Simulation summary

formula, space group, functional, reflectance at 450 nm [%], reflectance at 550 nm [%], reflectance at 633 nm [%], reflectance at 650 nm [%]
Ac2PuN4, "I4/mmm, no. 139", r2SCAN, 31, 27, 24, 24